Simulation summary

According to HSE06, Ta2WAl3 (R-3m) has a lowest optical phonon at the zone centre (negative if imaginary) of 87.80 cm⁻¹.